{"formula": "Se4V5", "sg": "No. 87", "xc": "PBEsol", "bulk modulus B_0 [GPa]": 128}
{"formula": "Bi2Sb2Te3Se3", "sg": "R3m", "xc": "r2SCAN+D4", "bulk modulus B_0 [GPa]": 29}
{"formula": "Ge3SiTi4", "sg": "No. 11", "xc": "r²SCAN", "bulk modulus B_0 [GPa]": 141}
{"formula": "In3O6V", "sg": "No. 148", "xc": "r²SCAN", "bulk modulus B_0 [GPa]": 176}
{"formula": "CuPtSr2", "sg": "No. 11", "xc": "r²SCAN", "bulk modulus B_0 [GPa]": 42}
{"formula": "LuAl3C3", "sg": "P63/mmc", "xc": "r2SCAN+rVV10", "bulk modulus B_0 [GPa]": 175}
{"formula": "double perovskite Ba2NiMoO6", "sg": "Fm-3m", "xc": "r²SCAN", "bulk modulus B_0 [GPa]": 144}
{"formula": "Y2Ir2O7", "sg": "Fd-3m", "xc": "r²SCAN", "bulk modulus B_0 [GPa]": 218}
{"formula": "PoSnTh", "sg": "No. 139", "xc": "r²SCAN", "bulk modulus B_0 [GPa]": 69}
{"formula": "Fe8Ga", "sg": "No. 148", "xc": "r²SCAN", "bulk modulus B_0 [GPa]": 165}
{"formula": "Bi12In3TiO28", "sg": "P1", "xc": "r²SCAN", "bulk modulus B_0 [GPa]": 103}
{"formula": "AgNY3", "sg": "No. 62", "xc": "r²SCAN", "bulk modulus B_0 [GPa]": 90}
{"formula": "CaO5Sr4", "sg": "No. 12", "xc": "r²SCAN", "bulk modulus B_0 [GPa]": 96}
{"formula": "AsTe5Zr4", "sg": "No. 12", "xc": "r²SCAN", "bulk modulus B_0 [GPa]": 29}
{"formula": "Ca2AgZn", "sg": "P4/mmm", "xc": "r2SCAN+rVV10", "bulk modulus B_0 [GPa]": 40}
{"formula": "B15BiSe16", "sg": "No. 8", "xc": "r2SCAN+D4", "bulk modulus B_0 [GPa]": 44}
{"formula": "BaLa2O5Pt", "sg": "No. 127", "xc": "r²SCAN", "bulk modulus B_0 [GPa]": 125}
{"formula": "BaInSb", "sg": "No. 156", "xc": "r2SCAN+rVV10", "bulk modulus B_0 [GPa]": 34}
{"formula": "Li2V3Si3O10", "sg": "C2/c", "xc": "r2SCAN+U", "bulk modulus B_0 [GPa]": 105}
{"formula": "Al8NSb7", "sg": "No. 216", "xc": "r²SCAN", "bulk modulus B_0 [GPa]": 58}
{"formula": "Nb2Co3Ge", "sg": "P63/mmc", "xc": "r²SCAN", "bulk modulus B_0 [GPa]": 197}
{"formula": "Sr3MnTiO7", "sg": "I4mm", "xc": "r2SCAN+U", "bulk modulus B_0 [GPa]": 153}
{"formula": "B6CaO18SnSr6", "sg": "No. 148", "xc": "r²SCAN", "bulk modulus B_0 [GPa]": 80}
{"formula": "Se2SnY3", "sg": "No. 15", "xc": "r²SCAN", "bulk modulus B_0 [GPa]": 70}
{"formula": "SnTe5", "sg": "No. 10", "xc": "r²SCAN", "bulk modulus B_0 [GPa]": 32}
{"formula": "In4PtSr", "sg": "No. 63", "xc": "r²SCAN", "bulk modulus B_0 [GPa]": 61}
{"formula": "NASICON-type sodium zirconium phosphate", "xc": "r²SCAN", "bulk modulus B_0 [GPa]": 94}
{"formula": "O2Sn3Sr9", "sg": "No. 164", "xc": "r2SCAN+rVV10", "bulk modulus B_0 [GPa]": 40}
{"formula": "Bi2CuFeO6", "sg": "No. 14", "xc": "r2SCAN+U", "bulk modulus B_0 [GPa]": 169}
{"formula": "TiV2O4", "sg": "C2/m", "xc": "r2SCAN+U", "bulk modulus B_0 [GPa]": 156}
{"formula": "O12Tm4Zr3", "sg": "No. 2", "xc": "r2SCAN+rVV10", "bulk modulus B_0 [GPa]": 182}
{"formula": "CaY3", "sg": "No. 194", "xc": "r²SCAN", "bulk modulus B_0 [GPa]": 34}